Calculated properties

Q: What does PBEsol give for AlIn₂N₃ (Cmc2₁) (uniaxial strain ε = -3% along [010])?
A: The lattice parameter along the a axis is 10.30 Å, the unit-cell edge length b is 5.685 Å, the lattice constant c is 5.481 Å, the mass per unit volume is 6.178 g cm⁻³, the mean distance to the closest neighbouring atom is 1.973 Å and the shortest In–neighbor distance in the first coordination shell is 2.138 Å.